{"compound": "CoMn₂O₆", "space_group": "No. 12", "method": "r2SCAN+U+rVV10", "C11 [GPa]": 110, "C12 [GPa]": 51.6, "C13 [GPa]": 99.7, "C22 [GPa]": 366, "C23 [GPa]": 47.7, "C33 [GPa]": 141}